First-principles data

Within r²SCAN, an O atom (bonded to 1 In and 2 Ga; 3.25 Å from the defect) at an O vacancy holding one H (charge -1; as H on metal; the missing O was bonded to 1 In and 2 Ga; nearest metals In at 1.6 Å, Ga at 1.7 Å, Ga at 2.0 Å, Zn at 3.4 Å and In at 3.8 Å) in amorphous phase of In-Ga-Zn-O with 1:2:1 cation stoichiometry (remark: not checked against measurements; a learned potential made the glass; metals trap two of the electrons, and in HSE06 such forms are almost never as stable as charge +1; without the cell's charged background, about 0.2 eV higher per unit of positive charge; with the core hole its sign may differ) is found to have an O 1s binding energy shift in the initial-state approximation, relative to the O mean in the pristine film of -0.32 eV and a defect-induced initial-state shift in the O 1s binding energy of the same atom of -0.33 eV. Within r²SCAN, an O atom (bonded to 4 In; 3.31 Å from the defect) at an O vacancy (charge +2; the missing O was bonded to 2 In and 1 Ga; nearest metals Ga at 1.8 Å, In at 2.5 Å, In at 2.6 Å, In at 2.9 Å and In at 3.4 Å) in amorphous InGaO_x (In/Ga = 2/1) (remark: not checked against measurements; a learned potential made the glass; includes a lasting rearrangement of the glass; without the cell's charged background, about 0.2 eV higher per unit of positive charge; with the core hole its sign may differ) is found to have an O 1s binding energy shift in the initial-state approximation, relative to the O mean in the pristine film of 0.55 eV and a defect-induced initial-state shift in the O 1s binding energy of the same atom of 0.15 eV. Within r²SCAN, an O atom (bonded to 2 In and 1 Zn; 3.51 Å from the defect) at an O vacancy (charge 0; the missing O was bonded to 1 In, 1 Ga and 1 Zn; nearest metals In at 1.4 Å, Ga at 1.4 Å, Zn at 2.6 Å, Zn at 3.4 Å and Zn at 3.5 Å) in low-density amorphous InGaZnO₄ (5.24 g/cm³) (remark: not checked against measurements; a learned potential made the glass; with the core hole its sign may differ) is found to have an O 1s binding energy shift in the initial-state approximation, relative to the O mean in the pristine film of -0.08 eV and a defect-induced initial-state shift in the O 1s binding energy of the same atom of 0.18 eV. Within r²SCAN, an O atom (bonded to 3 Ga; 3.31 Å from the defect) at an O vacancy holding one H (charge +1; as H on metal; the missing O was bonded to 3 Ga; nearest metals Ga at 1.8 Å, Ga at 1.9 Å, Ga at 2.4 Å, Ga at 3.3 Å and Ga at 3.6 Å) in amorphous form of Ga₂O₃ (remark: not checked against measurements; a learned potential made the glass; without the cell's charged background, about 0.2 eV higher per unit of positive charge; with the core hole its sign may differ) is found to have an O 1s binding energy shift in the initial-state approximation, relative to the O mean in the pristine film of -0.19 eV and a defect-induced initial-state shift in the O 1s binding energy of the same atom of 0.00 eV. An O atom (bonded to 3 In; 3.89 Å from the defect) at interstitial H (charge -1; as a hydroxyl; nearest metals Zn at 2.3 Å, In at 2.5 Å, In at 2.6 Å, In at 2.6 Å and In at 2.8 Å) in amorphous phase of In-Ga-Zn-O with 4:1:1 cation stoichiometry was studied in r²SCAN (remark: not checked against measurements; a learned potential made the glass; it may ionize in a larger cell; metals trap two of the electrons, and in HSE06 such forms are almost never as stable as charge +1; without the cell's charged background, about 0.2 eV higher per unit of positive charge; with the core hole its sign may differ), where its O 1s binding energy shift in the initial-state approximation, relative to the O mean in the pristine film equals -0.36 eV and its defect-induced initial-state shift in the O 1s binding energy of the same atom equals 0.08 eV. Within r²SCAN, an O atom (bonded to 3 In; 2.02 Å from the defect) at an O vacancy holding two H (charge +2; as one H on metal and a hydroxyl; the missing O was bonded to 4 In; nearest metals In at 2.0 Å, In at 2.1 Å, In at 2.7 Å, In at 2.8 Å and In at 3.8 Å) in amorphous form of In₂O₃ (remark: not checked against measurements; a learned potential made the glass; without the cell's charged background, about 0.2 eV higher per unit of positive charge; with the core hole its sign may differ) is found to have an O 1s binding energy shift in the initial-state approximation, relative to the O mean in the pristine film of -0.07 eV and a defect-induced initial-state shift in the O 1s binding energy of the same atom of 0.21 eV. An O atom (bonded to 2 In and 2 Zn; 3.49 Å from the defect) at an O vacancy (charge +2; the missing O was bonded to 4 Zn; nearest metals Zn at 1.7 Å, Zn at 2.1 Å, Zn at 2.9 Å, Zn at 2.9 Å and Zn at 3.0 Å) in amorphous InZnO_x (In/Zn = 1/5) was studied in r²SCAN (remark: not checked against measurements; a learned potential made the glass; without the cell's charged background, about 0.2 eV higher per unit of positive charge; with the core hole its sign may differ), where its O 1s binding energy shift in the initial-state approximation, relative to the O mean in the pristine film equals -0.18 eV and its defect-induced initial-state shift in the O 1s binding energy of the same atom equals -0.28 eV. Within r²SCAN, an O atom (bonded to 1 Ga and 2 Zn; 3.97 Å from the defect) at interstitial H (charge +1; as a hydroxyl; nearest metals Ga at 2.4 Å, Zn at 2.6 Å, Zn at 2.8 Å, Ga at 2.8 Å and In at 3.0 Å) in amorphous phase of In-Ga-Zn-O with 1:1:2 cation stoichiometry (remark: not checked against measurements; a learned potential made the glass; without the cell's charged background, about 0.2 eV higher per unit of positive charge; with the core hole its sign may differ) is found to have an O 1s binding energy shift in the initial-state approximation, relative to the O mean in the pristine film of 0.12 eV and a defect-induced initial-state shift in the O 1s binding energy of the same atom of 0.15 eV. Within r²SCAN, an O atom (bonded to 3 Ga; 2.96 Å from the defect) at an O vacancy (charge 0; the missing O was bonded to 3 Ga; nearest metals Ga at 1.5 Å, Ga at 1.7 Å, Ga at 2.3 Å, Ga at 3.1 Å and Zn at 3.1 Å) in amorphous phase of In-Ga-Zn-O with 1:4:1 cation stoichiometry (remark: not checked against measurements; a learned potential made the glass; with the core hole its sign may differ) is found to have an O 1s binding energy shift in the initial-state approximation, relative to the O mean in the pristine film of -0.15 eV and a defect-induced initial-state shift in the O 1s binding energy of the same atom of -0.10 eV. Within r²SCAN, an O atom (bonded to 2 In and 2 Zn; 2.68 Å from the defect) at an O vacancy holding one H (charge +1; as H on metal; the missing O was bonded to 1 In, 1 Ga and 2 Zn; nearest metals In at 1.9 Å, Zn at 2.0 Å, Zn at 2.1 Å, Ga at 2.2 Å and Ga at 3.6 Å) in amorphous phase of In-Ga-Zn-O with 2:1:1 cation stoichiometry (remark: not checked against measurements; a learned potential made the glass; without the cell's charged background, about 0.2 eV higher per unit of positive charge; with the core hole its sign may differ) is found to have an O 1s binding energy shift in the initial-state approximation, relative to the O mean in the pristine film of -0.31 eV and a defect-induced initial-state shift in the O 1s binding energy of the same atom of -0.12 eV. An O atom (bonded to 1 In and 3 Zn; 3.58 Å from the defect) at an O vacancy (charge +2; the missing O was bonded to 2 In and 2 Zn; nearest metals Zn at 2.3 Å, In at 2.5 Å, In at 2.7 Å, Zn at 3.1 Å and Zn at 3.2 Å) in amorphous In-Zn oxide (In:Zn = 1:1) was studied in r²SCAN (remark: not checked against measurements; a learned potential made the glass; without the cell's charged background, about 0.2 eV higher per unit of positive charge; with the core hole its sign may differ), where its O 1s binding energy shift in the initial-state approximation, relative to the O mean in the pristine film equals 0.11 eV and its defect-induced initial-state shift in the O 1s binding energy of the same atom equals 0.06 eV. An O atom (bonded to 1 In and 2 Ga; 3.40 Å from the defect) at interstitial H (charge -1; as H on metal; nearest metals Ga at 1.7 Å, Zn at 1.8 Å, Zn at 2.7 Å, Ga at 3.0 Å and Ga at 3.1 Å) in amorphous phase of In-Ga-Zn-O with 2:2:1 cation stoichiometry was studied in r²SCAN (remark: not checked against measurements; a learned potential made the glass; usually not the lowest form at this charge; without the cell's charged background, about 0.2 eV higher per unit of positive charge; with the core hole its sign may differ), where its O 1s binding energy shift in the initial-state approximation, relative to the O mean in the pristine film equals -0.63 eV and its defect-induced initial-state shift in the O 1s binding energy of the same atom equals -0.20 eV.